## Mn<sub>2</sub>CuIn (110) in No. 216
r2SCAN meta-GGA results
work function: 4.3 eV

## LiScRhSb in No. 216
r2SCAN meta-GGA results
ρ<sub>calc</sub>: 6.99 g/cm3
formation energy with respect to competing phases: 13 meV/atom
cohesive energy E<sub>c</sub>: 4.34 eV/atom